Simulation summary

Al(111)/w-Al0.67Sc0.33N(0001)/Al(111) capacitor in short circuit, 8 cation planes thick, ordered alloy with zigzag chains of the rarer cation, fcc Al strained to fit the film, abrupt single-domain model, with 1/3 F added for each outermost cation at its top interface, polarized toward the top interface
functional: r2SCAN+rVV10
remark: not checked against measurements
mean out-of-plane polar shift between the cation and anion sublattices in the bulk: 0.50 Å